{"compound": "CoF4Zn", "space_group": "Cmmm", "method": "PET-OMat-S (machine-learned potential)", "remark": "without LO-TO splitting", "maximum zone-center phonon frequency (no LO-TO splitting) [cm-1]": 484}
{"compound": "PSTe2Y2", "space_group": "P-3m1", "method": "SevenNet-0 (machine-learned potential)", "remark": "doubtful: it relaxed to a cell whose proportions differ from the given one's by over 8%", "elastic stiffness constant C44 [GPa]": 52.79, "ν_H": 0.310, "v_L (polycrystal) [km s⁻¹]": 4.668, "transverse wave speed c_T in a polycrystalline solid [km s⁻¹]": 2.451, "θ_D^el [K]": 276.9}
{"compound": "thortveitite (O7Sc2Si2)", "system": "(001) biaxial strain, ε_∥ = +2%, ε_⊥ = 0", "method": "DFT (PBE)", "remark": "doubtful", "hole effective mass (harmonic mean over directions) [m_e]": 2.117}
{"compound": "Mg2Pt", "space_group": "Fm-3m", "method": "DFT (PBEsol)", "mass per unit volume [g/cm3]": 6.741, "average nearest-neighbor distance [Å]": 2.691, "unit-cell parameter a [Å]": 6.216, "average Mg-site bond length (4 nearest neighbors) [Å]": 2.691}